HSE run on monoclinic hafnium(IV) oxide in P21/c, No. 14, copper–lutetium defect pair (Cu(i)–Lu(Hf)), charge +1, spin 1/2, about C1 symmetry, nucleus: O with 1 Cu at 1.90 Å, 2 Hf at 2.13 to 2.15 Å and 1 Lu at 2.28 Å, 1.9 Å from the atom with the most spin finished: net p spin on the atom (in its PAW sphere) = 0.077 electrons
HSE run on theta-aluminum(III) oxide, magnesium–gallium defect pair (MgAl–GaAl), charge +1, spin 1, on the Al site with 4 O at a mean 1.77 Å and the Al site with 6 O at a mean 1.93 Å, about C1 symmetry, nucleus: O with 3 Al at 1.77 to 1.87 Å, 5.03 Å from the atom with the most spin finished: net p spin on the atom (in its PAW sphere) = 0.053 electrons
HSE run on α-quartz SiO2 in P3221, Hf on Si's site next to N on O's site, charge +1, spin 1, about C1 symmetry, nucleus: O with 1 Si at 1.62 Å and 1 Hf at 1.91 Å, 2.73 Å from the atom with the most spin finished: net p spin on the atom (in its PAW sphere) = 0.033 electrons
HSE run on monoclinic zirconium(IV) oxide in P21/c, No. 14, palladium incorporated on the zirconium sublattice (PdZr), charge +1, spin 1/2, about C1 symmetry, nucleus: O with 1 Pd at 1.97 Å and 3 Zr at 2.18 to 2.32 Å, 3.97 Å from the atom with the most spin (remark: a lower, rearranged state exists) finished: net p spin on the atom (in its PAW sphere) = -0.009 electrons